Simulation summary

Compound  Symmetry  System  Method  Volume [Å³ per atom]
AlPS$_{2}$TeSe  P1  superlattice with 2/2 periodicity  r2SCAN  27.0
Ga$_{2}$Al$_{2}$BP$_{5}$  R3m  -  r2SCAN  18.7